{"formula": "second intermediate in the aqueous oxidation of the Ge-Ge bond of GeF3-GeH3 (a cluster model of germanium) by H2O2", "case": "3 further explicit waters, etchant at 1 mol/L, multistep oxidation; at this point: with the bond broken and nothing in its place", "xc": "ωB97M-V/SMD//B3LYP-D4", "intrinsic atomic orbital charge on the central Ge [e]": 1.01, "intrinsic atomic orbital charge on the leaving Ge [e]": 0.80}
{"formula": "the second transition state in the aqueous cleavage of the Ge-Ge bond of Ge(GeH3)(OH)2-GeH3 (a cluster model of germanium) by F⁻", "case": "3 further explicit waters, etchant at 1 mol/L, direct path with no adduct; at this point: H transfer", "xc": "ωB97M-V/SMD//B3LYP-D4", "intrinsic atomic orbital charge on the central Ge [e]": 1.36, "intrinsic atomic orbital charge on the leaving Ge [e]": -0.09}
{"formula": "third intermediate in the aqueous cleavage of the Ge-Ge bond of GeF3-GeH3 (a cluster model of germanium) by F⁻", "case": "3 further explicit waters, etchant at 1 mol/L, associative path; at this point: with the bond broken and a new group on the center", "xc": "ωB97M-V/SMD//B3LYP-D4", "intrinsic atomic orbital charge on the central Ge [e]": 1.91, "intrinsic atomic orbital charge on the leaving Ge [e]": -0.38, "Ge-O Wiberg bond order (new bond)": 0.73}
{"formula": "second transition state in the aqueous oxidation of the Ge-Ge bond of GeF3-GeH3 (a cluster model of germanium) by H2O2", "case": "3 further explicit waters, etchant at 1 mol/L, multistep oxidation; at this point: Ge-O forms and 2 H transfers", "xc": "ωB97M-V/SMD//B3LYP-D4", "remark": "the vibrations don't confirm a saddle", "intrinsic atomic orbital charge on the central Ge [e]": 1.02, "intrinsic atomic orbital charge on the leaving Ge [e]": 0.81}
{"formula": "third transition state in the aqueous cleavage of the Ge-Ge bond of GeH(OH)2-GeH3 (a cluster model of germanium) by F⁻", "case": "3 further explicit waters, etchant at 1 mol/L, associative path; at this point: Ge-O forms", "xc": "ωB97M-V/SMD//B3LYP-D4", "intrinsic atomic orbital charge on the central Ge [e]": 1.55, "intrinsic atomic orbital charge on the leaving Ge [e]": -0.39, "Ge-O Wiberg bond order (forming bond)": 0.05}
{"formula": "third transition state in the aqueous cleavage of the Ge-Si bond of Ge(OSiH3)2(SiH3)-SiH3 (a cluster model of SiGe under its native oxide) by OH⁻", "case": "3 further explicit waters, etchant at 1 mol/L, associative path; at this point: H transfer", "xc": "ωB97M-V/SMD//B3LYP-D4", "intrinsic atomic orbital charge on the central Ge [e]": 1.29, "intrinsic atomic orbital charge on the leaving Si [e]": -0.05}
{"formula": "the third intermediate in the aqueous oxidation of the Ge-S bond of GeH2(OH)-SGeH3 (a cluster model of GeS2) by Br2", "case": "3 further explicit waters, etchant at 1 mol/L, multistep oxidation; at this point: with the bond broken and a new group on the center", "xc": "ωB97M-V/SMD//B3LYP-D4", "intrinsic atomic orbital charge on the central Ge [e]": 1.18, "intrinsic atomic orbital charge on the leaving S [e]": -0.28}
{"formula": "the second intermediate in the aqueous oxidation of the Ge-Si bond of Ge(SiH3)2(OH)-SiH3 (a cluster model of SiGe) by H2O2", "case": "3 further explicit waters, etchant at 1 mol/L, multistep oxidation; at this point: with the bond broken and nothing in its place", "xc": "ωB97M-V/SMD//B3LYP-D4", "intrinsic atomic orbital charge on the central Ge [e]": -0.09, "intrinsic atomic orbital charge on the leaving Si [e]": 1.00}
{"formula": "second intermediate in the aqueous cleavage of the Ge-Si bond of GeH(OH)2-SiH3 (a cluster model of SiGe) by F⁻", "case": "3 further explicit waters, etchant at 1 mol/L, associative path; at this point: with the bond broken and a new group on the center", "xc": "ωB97M-V/SMD//B3LYP-D4", "intrinsic atomic orbital charge on the central Ge [e]": 1.54, "intrinsic atomic orbital charge on the leaving Si [e]": -0.27, "Ge-F Wiberg bond order (new bond)": 0.59}
{"formula": "TS3 for Ge–Si bond cleavage in Ge(SiH3)(OH)2-SiH3 (SiGe cluster model) by aqueous NH2O⁻", "case": "3 further explicit waters, etchant at 1 mol/L, associative path; at this point: H transfer", "xc": "ωB97M-V/SMD//B3LYP-D4", "intrinsic atomic orbital charge on the central Ge [e]": 1.27, "intrinsic atomic orbital charge on the leaving Si [e]": -0.04}
{"formula": "intermediate in the aqueous cleavage of the Ge-Ge bond of GeH3-GeH3 (a cluster model of germanium) by OH⁻", "case": "3 further explicit waters, etchant at 1 mol/L, direct path with no adduct; at this point: with the bond broken and a new group on the center", "xc": "ωB97M-V/SMD//B3LYP-D4", "intrinsic atomic orbital charge on the central Ge [e]": 0.82, "intrinsic atomic orbital charge on the leaving Ge [e]": -0.39, "Ge-O Wiberg bond order (new bond)": 0.72}
{"formula": "second intermediate in the aqueous cleavage of the Ge-Ge bond of Ge(GeH3)2(OH)-GeH3 (a cluster model of germanium) by OH⁻", "case": "3 further explicit waters, etchant at 1 mol/L, associative path; at this point: with the bond broken and a new group on the center", "xc": "ωB97M-V/SMD//B3LYP-D4", "intrinsic atomic orbital charge on the central Ge [e]": 0.89, "intrinsic atomic orbital charge on the leaving Ge [e]": -0.39}
{"formula": "intermediate of the aqueous GeH3-SiH3 + OH⁻ reaction (Ge–Si cleavage, SiGe cluster model)", "case": "3 further explicit waters, etchant at 1 mol/L, direct path with no adduct; at this point: with the bond broken and a new group on the center", "xc": "ωB97M-V/SMD//B3LYP-D4", "intrinsic atomic orbital charge on the central Ge [e]": 0.81, "intrinsic atomic orbital charge on the leaving Si [e]": -0.28, "Ge-O Wiberg bond order (new bond)": 0.73}
{"formula": "intermediate in the aqueous oxidation of the Ge-Si bond of GeF3-SiH3 (a cluster model of SiGe) by peracetic acid", "case": "3 further explicit waters, etchant at 1 mol/L, multistep oxidation; at this point: with the bond broken and nothing in its place", "xc": "ωB97M-V/SMD//B3LYP-D4", "intrinsic atomic orbital charge on the central Ge [e]": 1.00, "intrinsic atomic orbital charge on the leaving Si [e]": 1.03}
{"formula": "the fourth transition state in the aqueous oxidation of the Ge-Sn bond of GeF3-SnH3 (a cluster model of GeSn) by H2O2", "case": "3 further explicit waters, etchant at 1 mol/L, multistep oxidation; at this point: Sn-O forms and Sn-O breaks", "xc": "ωB97M-V/SMD//B3LYP-D4", "intrinsic atomic orbital charge on the central Ge [e]": 1.00, "intrinsic atomic orbital charge on the leaving Sn [e]": 1.08}
{"formula": "second intermediate in the aqueous cleavage of the Ge-H bond of GeH(SiH3)(OH)-H (a cluster model of SiGe) by OH⁻", "case": "3 further explicit waters, etchant at 1 mol/L, associative path; at this point: with the bond broken and a new group on the center", "xc": "ωB97M-V/SMD//B3LYP-D4", "intrinsic atomic orbital charge on the central Ge [e]": 1.01, "intrinsic atomic orbital charge on the leaving H [e]": -0.54}
{"formula": "third intermediate in the aqueous oxidation of the Ge-Si bond of Ge(OH)2F-SiH3 (a cluster model of SiGe) by H2O2", "case": "3 further explicit waters, etchant at 1 mol/L, multistep oxidation; at this point: with the bond broken and nothing in its place", "xc": "ωB97M-V/SMD//B3LYP-D4", "intrinsic atomic orbital charge on the central Ge [e]": 0.94, "intrinsic atomic orbital charge on the leaving Si [e]": 1.04}
{"formula": "intermediate in the aqueous cleavage of the Ge-Ge bond of GeH2F-GeH3 (a cluster model of germanium) by F⁻", "case": "3 further explicit waters, etchant at 1 mol/L, direct path with no adduct; at this point: with the bond broken and a new group on the center", "xc": "ωB97M-V/SMD//B3LYP-D4", "intrinsic atomic orbital charge on the central Ge [e]": 1.26, "intrinsic atomic orbital charge on the leaving Ge [e]": -0.39, "Ge-O Wiberg bond order (new bond)": 0.34}
{"formula": "TS3 for Ge–Si bond cleavage in Ge(OH)3-SiH3 (SiGe cluster model) by aqueous HF2⁻", "case": "3 further explicit waters, etchant at 1 mol/L, associative path; at this point: 2 H transfers", "xc": "ωB97M-V/SMD//B3LYP-D4", "intrinsic atomic orbital charge on the central Ge [e]": 1.83, "intrinsic atomic orbital charge on the leaving Si [e]": -0.01}
{"formula": "second intermediate in the aqueous cleavage of the Ge-H bond of Ge(OH)3-H by F⁻", "case": "3 further explicit waters, etchant at 1 mol/L, associative path; at this point: with the bond broken and a new group on the center", "xc": "ωB97M-V/SMD//B3LYP-D4", "intrinsic atomic orbital charge on the central Ge [e]": 1.81, "intrinsic atomic orbital charge on the leaving H [e]": -0.51, "Ge-F Wiberg bond order (new bond)": 0.60}
{"formula": "intermediate in the aqueous cleavage of the Ge-Ge bond of Ge(GeH3)(OH)2-GeH3 (a cluster model of germanium) by F⁻", "case": "3 further explicit waters, etchant at 1 mol/L, direct path with no adduct; at this point: with the bond broken and a new group on the center", "xc": "ωB97M-V/SMD//B3LYP-D4", "intrinsic atomic orbital charge on the central Ge [e]": 1.39, "intrinsic atomic orbital charge on the leaving Ge [e]": -0.39, "Ge-F Wiberg bond order (new bond)": 0.60}
{"formula": "first intermediate in the aqueous oxidation of the Ge-Ge bond of GeF3-GeH3 (a cluster model of germanium) by peracetic acid", "case": "3 further explicit waters, etchant at 1 mol/L, multistep oxidation; at this point: with the bond broken and nothing in its place", "xc": "ωB97M-V/SMD//B3LYP-D4", "intrinsic atomic orbital charge on the central Ge [e]": 1.02, "intrinsic atomic orbital charge on the leaving Ge [e]": 0.83}
{"formula": "second intermediate along the reaction coordinate for Ge–Si cleavage by OH⁻ in water (SiGe modeled as a GeHF2-SiH3 cluster)", "case": "3 further explicit waters, etchant at 1 mol/L, associative path; at this point: with the bond broken and a new group on the center", "xc": "ωB97M-V/SMD//B3LYP-D4", "intrinsic atomic orbital charge on the central Ge [e]": 1.61, "intrinsic atomic orbital charge on the leaving Si [e]": -0.23, "Ge-O Wiberg bond order (new bond)": 0.85}
{"formula": "the second intermediate in the aqueous cleavage of the Ge-Si bond of Ge(SiH3)(OH)2-SiH3 (a cluster model of SiGe) by water (helped by F⁻)", "case": "3 further explicit waters, etchant at 1 mol/L, associative path; at this point: with the bond broken and a new group on the center", "xc": "ωB97M-V/SMD//B3LYP-D4", "intrinsic atomic orbital charge on the central Ge [e]": 1.30, "intrinsic atomic orbital charge on the leaving Si [e]": -0.28}
{"formula": "third transition state in the aqueous cleavage of the Ge-Si bond of Ge(OSiH3)2(SiH3)-SiH3 (a cluster model of SiGe under its native oxide) by F⁻", "case": "3 further explicit waters, etchant at 1 mol/L, associative path; at this point: H transfer", "xc": "ωB97M-V/SMD//B3LYP-D4", "intrinsic atomic orbital charge on the central Ge [e]": 1.32, "intrinsic atomic orbital charge on the leaving Si [e]": -0.12}
{"formula": "second intermediate along the reaction coordinate for Ge–Si cleavage by OH⁻ in water (SiGe modeled as a Ge(GeH3)2(OH)-SiH3 cluster)", "case": "3 further explicit waters, etchant at 1 mol/L, associative path; at this point: with the bond broken and a new group on the center", "xc": "ωB97M-V/SMD//B3LYP-D4", "intrinsic atomic orbital charge on the central Ge [e]": 0.89, "intrinsic atomic orbital charge on the leaving Si [e]": -0.28}